Simulation summary

1. YLaO<sub>3</sub> in P-6m2: LDA ΔH<sub>f</sub> -3.62 eV atom⁻¹
2. Zr<sub>2</sub>CP in P-3m1: PBEsol (remark: without LO-TO splitting) maximum zone-center phonon frequency (no LO-TO splitting) 517 1/cm